First-principles data

We ran DFT-LDA on the aluminum nitride AlN (F-43m) and found that its ΔE relative to the WZ phase is 22.73 meV/atom.